Calculations on Ca₂SrTeO₆ (No. 4) with r²SCAN yield a density of 4.82 g/cm³, an energy above competing phases of 11 meV/atom and a cohesive energy of 5.14 eV/atom.
Calculations on the Ba-Ni-Sn compound BaNi₂Sn₂ (No. 129) (NM calculation) with r²SCAN yield a density of 7.37 g/cm³, a cohesive energy of 3.93 eV/atom and a states at Fermi level of 0.674 per eV per atom.
Calculations on the Pd-Al compound Pd₄Al (No. 87) with GGA-PBE yield a density of 10.03 g/cm³, an energy above competing phases of 26 meV/atom, a cohesive energy of 4.16 eV/atom and a states at Fermi level of 0.46 per eV per atom.
With r²SCAN, we obtain for sodium manganese germanide (NaMnGe) (No. 129) a density of 3.82 g/cm³, an energy above competing phases of -16 meV/atom, a cohesive energy of 2.91 eV/atom and a states at Fermi level of 0.41 per eV per atom.
With r²SCAN, we obtain for copper uranium oxide (CuU₃O₁₀) (No. 2) a density of 7.56 g/cm³, an energy above competing phases of -15 meV/atom and a cohesive energy of 6.37 eV/atom.
Calculations on Tl2MnO4 (C2/m) with r2SCAN+rVV10 yield a density of 7.68 g/cm³, an energy above competing phases of 87 meV/atom, a cohesive energy of 4.07 eV/atom and a states at Fermi level of 0.30 per eV per atom.
With r2SCAN+rVV10, we obtain for C₆H₁₆NBr (No. 4) a density of 1.44 g/cm³, an energy above competing phases of 50 meV/atom and a cohesive energy of 4.01 eV/atom.
With r²SCAN, we obtain for lanthanum beryllium oxide (La₂Be₂O₅) (No. 15) a density of 6.07 g/cm³, an energy above competing phases of 10 meV/atom and a cohesive energy of 6.66 eV/atom. As measured, it has a density of 6.061 g/cm³ (monoclinic, single crystal, X-ray density, X-ray diffraction).